DFT results

We ran DFT (r2SCAN) on an O vacancy near the interface of monoclinic HfO₂ with its (001) face on amorphous SiO₂ (1.5 Å from interface 1 on the m-HfO₂ side, 3-fold Hf-coordinated site) (remark: one site in one model; shallow levels aren't counted) and found that its favored charge state at EF = EV of monoclinic HfO₂ is 2 e and its most stable charge state with the Fermi level at the conduction-band minimum of monoclinic HfO₂ is 0.00 e.